At the HSE06 level, N on O's site next to a vacancy of O in rhombohedral LaAlO3 (space group R-3c) shows a transition level above valence band (0/-1) of 4.10 eV and a transition level below conduction band (0/-1) of 1.36 eV.
According to r2SCAN+rVV10, GaGeAsSe (space group P3m1) has a rms displacement at 298 K (Ga, c) of 0.130 Å, a rms displacement at 298 K (Ga, perpendicular to c) of 0.103 Å, a rms displacement at 298 K (Ge, c) of 0.128 Å, a rms displacement at 298 K (Ge, perpendicular to c) of 0.097 Å, a rms displacement at 298 K (As, c) of 0.121 Å and a rms displacement at 298 K (As, perpendicular to c) of 0.101 Å.
At the r2SCAN level, the 193Ir Mössbauer spectrum of YNiIr2Si2 (space group Imma) shows a quadrupole splitting (Ir) of 0.96 mm/s, a field gradient Vzz (Ir) of 5.84 ×10²¹ V/m² and a field gradient's asymmetry (Ir) of 0.64.
At the r2SCAN + SOC level, FeCo3 (space group P2_1/m, #11) shows an orbital moments (spins along [−0.03 0 1], Fe) of 0.052 μB and an orbital moments (spins along [1 0 0.20], Fe) of 0.053 μB.
At the r2SCAN with HSE06 band edges level, copper replacing magnesium in MgSeO4 (space group Pnma, #62) (in equilibrium with the host's decomposition products) (remark: further charges may be stable) shows a formation energy with Fermi level in mid gap of 0.24 eV.
At the r2SCAN + SOC level, negative charge carriers (e⁻) in MoAl5 (space group P6_322, #182) (remark: The undoped crystal's own electrons and holes change the coefficient by 10 μV/K or more up to 10²¹ per cm³ at 300 K, up to 10²¹ at 600 K and up to 10²¹ at 900 K, and the second set's often at heavier doping and lower temperature too. Those values hang on the overlap, and on giving electrons and holes the same relaxation time. HSE06 gives these bands no gap) shows a Seebeck coefficient at 900 K (doping 1e+18 per cm³) of -2 μV/K and a Seebeck coefficient at 900 K (doping 1e+19 per cm³) of -2 μV/K.
According to HSE06, the indium vacancy in In6S7 (space group P2_1/m, #11) (reduced coordinates (0.47, 0.25, 0.78), position 2e) has a transition level above valence band (+3/+1) of 0.12 eV, a transition level below conduction band (+3/+1) of 0.69 eV, a transition level above valence band (+1/-1) of 0.13 eV and a transition level below conduction band (+1/-1) of 0.67 eV.
At the HSE06 level, an interstitial boron atom in 3C-SiC (remark: further charges may be stable) shows a zero phonon line (hole capture at charge +2) of 1.40 eV, a relaxation energy (hole capture at charge +2) of 0.78 eV and an emission peak if radiative (hole capture at charge +2) of 0.62 eV.
According to r2SCAN, MgRh2RuO6 (space group R3, #146) has a rms displacement along one axis at 0 K (Mg) of 0.049 Å, a rms displacement along one axis at 0 K (Rh) of 0.030 Å, a rms displacement along one axis at 0 K (Ru) of 0.030 Å and a rms displacement along one axis at 0 K (O) of 0.051 Å.
According to r2SCAN + SOC, Y2Fe3Co (space group R-3m) has a magnetic anisotropy constant of 0.42 MJ/m³, a magnetic anisotropy energy of 0.065 meV per magnetic atom, a magnetic anisotropy field of 1.3 T, a magnetic hardness parameter of 0.90 and a bound on the energy product of 132 kJ/m³.
According to r2SCAN shifted to the HSE06 gap, AgZn2WO6 (space group C2/m) has a refractive index at 589 nm of 2.03.
At the r2SCAN level, Sc5Si2Te (space group I4/mcm, #140) shows an electrons outside the atoms per formula unit of 0.15.